Simulation summary

- cubic Ta4Ru2N (Fd-3m, #227): r2SCAN unscreened Drude plasma energy 2.03 eV, lowest plasmon frequency 22.92 eV, percentage of solar radiation absorbed by an opaque slab 40 %, fraction of daylight transmitted by a 10-nm-thick film 21 %, avg. Im ε_inter for λ from 800 to 2500 nm 61